Calculated properties

Task: estimate the LDA on r2SCAN+rVV10 geometries result for a vacuum-separated HfO2 (001) slab containing 6 cation planes and constructed from the non-centrosymmetric orthorhombic structure (space group Pca2_1) (c-polar, 1×2 cell, 2 OH⁻ on the +P face and 2 H⁺ on the −P face, 1 Nb-for-Hf and 1 N-for-O per 52 Å² cell, dopants in the surface cation layer at the −P end) (remark: the same calculation in r2SCAN+rVV10 missed its lab check).
Answer: Nb segregation energy relative to the central layer of the film, negative for favorable segregation -1.187 eV per Nb